First-principles data

Task: estimate the r2SCAN ΔSCF result for an O atom (neighbours Ga at 1.85 Å (which has 4 O), Ga at 1.95 Å (5 O), Zn at 2.10 Å (4 O), In at 2.24 Å (5 O); 2.92 Å from the defect) at an O vacancy (charge +2; the missing O was bonded to 2 In and 1 Ga; nearest metals In at 2.6 Å, In at 2.6 Å, Zn at 2.8 Å, In at 2.9 Å and Ga at 3.1 Å) in amorphous InGaZnO4 (cooled at 270 K/ps) (remark: not checked against measurements; a learned potential made the glass; without the cell's charged background, about 0.2 eV higher per unit of positive charge).
Answer: core-level O 1s binding-energy shift (relative to its element's mean in the defect-free film) 1.40 eV